Compound & Space group & Theory & Remark & Lowest plasmon energy (best-conducting or mean polarization) [eV] \\
\hline
rhombohedral HgBiAs & R3m, No. 160 & r²SCAN, for the best-conducting or the mean polarisation & above a zero of ε1 at 0.44 eV that is too damped to count & 12.04 \\